DFT results

Calculations on a neutral V<sub>O</sub> center (next to 2 Nb and 2 Ta) in BaTaNb<sub>2</sub>O<sub>6</sub> in #38 (30 atoms per supercell, pure elements as reference) with MACE-MPA-0 (machine-learned potential) yield an E<sub>f</sub> of 4.75 eV.
With GGA-PBEsol, we obtain for a neutral O vacancy (site 2 of 2) in SrCaTi2O6 in I-42m (40-atom cell, from the pure elements) an E<sub>f</sub> of 5.46 eV.
With PET-OMat-S (machine-learned potential), we obtain for a neutral H<sub>i</sub> center in W<sub>2</sub>Mo<sub>2</sub>Ge<sub>3</sub>Si<sub>5</sub> in #6 (24 atoms per supercell, pure elements as reference) an E<sub>f</sub> of 1.14 eV.
Calculations on a neutral Si<sub>Ge</sub> center (3-fold site) in SnSi<sub>5</sub>C<sub>4</sub>Ge<sub>2</sub> in #156 (48 atoms per supercell, pure elements as reference) with GGA-PBEsol (remark: doubtful: it includes the strain energy of another functional's geometry) yield an E<sub>f</sub> of -0.27 eV.
Calculations on a neutral Co<sub>Fe</sub> center in FeCoB in #46 (biaxial ε<sub>∥</sub> = +1.5% on (001) ≡ {100}_tet, 24 atoms/cell, μ<sub>i</sub> from the pure elements) with r²SCAN (remark: doubtful: it includes the strain energy of another functional's geometry) yield an E<sub>f</sub> of 0.07 eV.
With PET-MAD-S 1.6 (machine-learned potential), we obtain for a neutral C vacancy (next to 4 Mo and 2 W) in WMoC2 in Pmm2 (32-atom cell, from the pure elements) an E<sub>f</sub> of 1.95 eV.
Calculations on a neutral Cu<sub>Al</sub> center (site 3 of 4) in CuAl<sub>7</sub> in #12 (32-atom supercell, Cu-rich conditions) with vdW-DF-cx (remark: doubtful: it includes the strain energy of another functional's geometry) yield an E<sub>f</sub> of -0.16 eV.
With r²SCAN, we obtain for a neutral Hf<sub>Zr</sub> center in HfZr<sub>2</sub>TiO<sub>8</sub> in #121 (24 atoms per supercell, pure elements as reference) (remark: doubtful: it includes the strain energy of another functional's geometry) an E<sub>f</sub> of -0.12 eV.